Calculated properties

ordered Ga0.5In0.5N (P4/mmm) (lattice parameters set to ScInN2 values) was studied in PBEsol, where its density of states at the Fermi level equals 0.181 states/eV per atom, its mean Fermi velocity equals 2.786 10⁵ m/s, its shear modulus (Hill average) equals 88.37 GPa, its Young's modulus (Hill average) equals 218.9 GPa, its elastic constant C11 equals 298.0 GPa and its elastic constant C12 equals 25.70 GPa.
Within LDA, ordered AlP0.5Sb0.5 (R-3m) is found to have a density of states at the Fermi level of 0.363 states/eV per atom.
VN (P4/nmm) (at p = 2 GPa) was studied in vdW-DF-cx, where its density of states at the Fermi level equals 0.753 states/eV per atom and its mean Fermi velocity equals 4.595 10⁵ m/s.
PbGe (P6_3/mmc) (at p = 4.5 GPa) was studied in PBE, where its density of states at the Fermi level equals 0.528 states/eV per atom.